Calculated properties

InP (indium monophosphide) (P6_3/mmc, No. 194) by PBE => theoretical density 5.601 g/cc, mean nearest-neighbour (NN) spacing 2.787 Å, unit-cell parameter a 3.886 Å, lattice constant c 6.610 Å, minimum distance from In to any other atom 2.787 Å [observed: InP (zincblende, F-43m): density = 4.78 g/cm³]
LaFe2Ge2 (I4/mmm, No. 139) by r2SCAN => theoretical density 7.668 g/cc, mean nearest-neighbour (NN) spacing 2.510 Å, unit-cell parameter a 4.122 Å, lattice constant c 10.09 Å, average nearest-neighbor distance at the 4-coordinate Fe site 2.323 Å [observed: a = 4.11, c = 10.581 Å (CeAl2Ga2 type)]